Computed values

| crystal | space group | functional | remark | enthalpy of mixing ΔH_mix from the Cmcm end members LaZn₄ and LaAg₄ [meV per atom] |
|---|---|---|---|---|
| La2Zn7Ag | Amm2 | SOGGA | doubtful: the cell and its end members may not have kept one structure | 9.735 |